Computed values

amorphous SiO₂ with 4.1 OH/nm², reaction OH* + pyrrole → NC4H4* + H2O, 1.45 nm² cell; ωB97M-V//r²SCAN+rVV10 (remark: r2SCAN+rVV10 missed its lab check on barriers; an approximate top, which may be no true saddle; one patch of a glass that a learned potential made; the adsorbed and transition states count from slightly different forms of the surface; the slab has a lower form); ETS − EIS, with the adsorbed state as initial state (IS) 1.80 eV
Si(100)(2×1)-H, one H atop each dimer atom, etch step (*Si)2(*SiH)SiF + HF(g) + H2O(g) → (*Si)2SiF2 + *SiH2 + H2O(g) (HF breaking the Si-Si dimer bond, with H2O as the proton's relay), 1.18 nm² cell; RPBE//r²SCAN+rVV10 (remark: r2SCAN+rVV10 missed its lab check on barriers); forward activation barrier starting from the adsorbed reactant 1.45 eV; transition state energy with respect to the separated reactants 1.14 eV; barrier for the reverse step, starting from the adsorbed products 2.04 eV